Calculated properties

| Crystal | Space group | System | Functional | net spin moment [μ_B/atom] |
|---|---|---|---|---|
| CrNb₃C₄ | Pm3̄m, #221 | under biaxial strain of +2% in the (001) plane | LAK | 0.31 |
| Ru2CoPtNi2Al6 | I4mm | - | r²SCAN | 0.06 |
| PdFe₇ | Im3̄m, #229 | - | HSE06 | 2.60 |
| Co4AlInGaGe | Pmm2 | - | r2SCAN+rVV10 | 0.30 |